Relaxed structures from a DFT study of the gas-phase protolysis GeH4 + CH3CH2OH → GeH3OCH2CH3 + H2

They can include metastable forms and fragments. Learned potentials proposed many of the starting structures.

A free molecule (2 C, 1 Ge, 8 H and 1 O atoms, singlet), relaxed in ωB97X-D3(BJ):
12
pbc="F F F"
C -1.944 0.184 -0.185
H -2.527 1.119 -0.214
H -2.127 -0.373 -1.116
H -2.301 -0.426 0.658
C -0.463 0.483 -0.031
H -0.114 1.114 -0.872
H -0.287 1.06 0.899
O 0.26 -0.74 0.003
Ge 2.026 -0.626 0.18
H 2.529 -2.072 0.186
H 2.596 0.175 -1.007
H 2.351 0.101 1.499
